Simulation summary

| Compound | Symmetry | System | Method | Remark | Result |
|---|---|---|---|---|---|
| Hf substituting for Ga near the a-Al2O3/a-InGa3Zn2O8 interface | - | 2.2 angstroms inside the InGa3Zn2O8 (amorphous) from interface 1 | HISS | one site in one model; shallow levels aren't counted | stable charge state across the a-InGa3Zn2O8 band gap 1 e |
| Σ55 (9-52)[11-2] symmetric tilt grain boundary in bcc W | - | - | r²SCAN + Landauer transport | this method missed its lab check | specific resistance 1.61 fΩ m²; R̄ 57.5 %; conductance per area from the Landauer formula 0.3574 ×10¹⁵ S/m² |
| originally adsorbate-free Ge(100) with buckled dimer rows in p(2×2) order, with 6.3 HBr nm⁻² added by adsorption | - | removal of one surface atom as GeBr2(g), 1.28 nm^2 surface supercell | RPBE//r²SCAN+rVV10 | not checked against measurements; a rebuilt layer, which a real surface needn't reach; an upper bound | minimum removal energy over the sites sampled, any ligands coming from the surface 0.57 eV |
| AlN | P63mc | ordered alloy with Y on 1 of 6 Al sites, wurtzite structure, neutral Al5YN6 cell of symmetry P31m, in shear on (10-10) along [-12-10], other stresses relaxed | DFT-r2SCAN | - | relative change in shear-plane spacing at 21% shear strain 2.8 %; relative change in shear-plane spacing at 24.5% shear strain 3.5 %; relative change in shear-plane spacing at 28% shear strain 4.0 %; relative change in shear-plane spacing at 31.5% shear strain 4.4 % |
| InGaZnO4 quenched into the amorphous state at 3 K ps⁻¹ | - | Zn atom (bonded to 5 O; 2.39 Å from the defect) at interstitial H (charge +1; as a hydroxyl; nearest metals Zn at 2.4 Å, Zn at 2.5 Å, In at 2.7 Å, Ga at 2.7 Å and Zn at 2.8 Å) | LAK on r²SCAN geometries | such values missed their lab check; a learned potential made the glass; includes a lasting rearrangement of the glass | nuclear quadrupole coupling constant C_Q of ⁶⁷Zn -25.5 MHz |
| amorphous MoO3 with 4.1 OH/nm² (model of the native oxide on Mo) | - | reaction [C2H5O]* + MoCl5 → Cl* + [C2H5O]MoCl4 at a full inhibitor layer of ethanol (bound by EtOH + OH* → C2H5O* + H2O; 3.4 per nm²), less one molecule per cell,, simulation cell cross-section 1.46 nm² | r²SCAN+rVV10 | not checked against measurements; in the adsorbed product the ligand only bridges to the surface; one patch of a glass that a learned potential made | ΔE, separated reactants → adsorbed products -1.28 eV |
| gas-phase reaction HfCpCl3 + Si(OOH)(OSiH3)3 → Hf(OOSi(OSiH3)3)CpCl2 + HCl | - | second reactant: a molecular model of a hydroperoxide; surface modeled: silica | PBE0-D3(BJ)//ωB97X-D3(BJ) | not checked against measurements; the saddle lies below the separated products; another of the model's groups binds in the highest saddle, which may lie too low | activation enthalpy ΔH‡ at 298 K for the singlet pathway from isolated reactants -17.5 kJ mol⁻¹ |
| α-cristobalite SiO2(101) with 4.9 NH2 per nm² | - | band of the symmetric N-H stretch of weakly hydrogen-bonded NH2 bonded to Si (the lower in wavenumber of 2 such; 4 modes per cell) at the reacting site before the step N-H* + HfCl4 → N-HfCl3* + HCl, 1.6 nm² cell | rev-vdW-DF2 | one of several forms of this termination | mean bond length ⟨r⟩ of the stretching bonds 1.028 angstrom |
| pristine Ru(0001) | - | AlCl3 adsorbed on a full inhibitor layer of butanethiol (bound by BuSH → C4H9S* + ½ H2; 5.7 per nm²), simulation cell cross-section 1.57 nm² | transition-state theory on optB88-vdW//r²SCAN+rVV10 | not checked against measurements; with estimated vibrations | Arrhenius E_des for intact molecular desorption at 250 °C 0.47 eV; log10 of the rate constant for non-dissociative desorption in s⁻¹ at 150 °C 11.4; log10 of the rate constant for non-dissociative desorption in s⁻¹ at 250 °C 12.5 |
| theta-CuAl2 | - | molybdenum dopant on an aluminum site (Mo_Al) | DFT-r2SCAN | not checked against measurements | algebraically smallest eigenvalue of P_ij, the elastic dipole tensor (positive if the crystal expands) -2.8 eV; middle principal value of the elastic dipole tensor P_ij (positive = expands the crystal) -1.5 eV; largest principal value of the elastic dipole tensor (positive for lattice expansion) -0.5 eV |
| V_O in a-In-Ga-Zn-O (In:Ga:Zn = 2:3:1) | - | number of atoms: 174, sample index: 1 | HSE06 + transition-state theory with r²SCAN prefactors | a learned potential made the glass; not checked against measurements | trap-limited defect diffusivity at 100 °C as log10(D in cm²/s), E_F at the CBM, trapping in charge state 0 -23.7; trap-limited defect diffusivity at 200 °C as log10(D in cm²/s), E_F at the CBM, trapping in charge state 0 -18.9; trap-limited defect diffusivity at 300 °C as log10(D in cm²/s), E_F at the CBM, trapping in charge state 0 -15.7; trap-limited defect diffusivity at 400 °C as log10(D in cm²/s), E_F at the CBM, trapping in charge state 0 -13.6 |
| BH2N(C(CH3)(NCH3))(CH3) adsorbed on Ni(111) | - | - | rev-vdW-DF2 | - | ZPE change on adsorption 0.01 eV; Bader net charge Q_ads -0.24 e; work function shift on adsorption at 1 adsorbate per 0.85 nm² -1.93 eV; highest unscaled harmonic adsorbate frequency ω_max 3084 cm^-1 |